Task: estimate the DFT-LDA result for tetragonal CsRbPdCuCl6 (#119) (remark: doubtful: it includes the strain energy of another functional's geometry).
Answer: energy of mixing from Cs2PdCuCl6 and Rb2PdCuCl6 in the I4/mmm structure 4.128 meV/atom